Calculated properties

Task: estimate the r2SCAN+rVV10 result for a top In atom (originally bonded to 3 O and 3 F) carrying 3 acac (the surface has 3 F fewer) on fluorinated (111)-oriented slab of bixbyite In2O3 with 3.4 × 10¹⁴ fluorine atoms per cm² (1.78 nm² cell) (remark: a state may be metastable).
Answer: Bader charge on In 1.97 e, combined Bader charge of the ligands -2.12 e, displacement of the In atom toward the vacuum 0.19 Å, length of the shortest bond between In and a surface atom 2.09 Å and remaining back-bond count of the In atom to the surface 3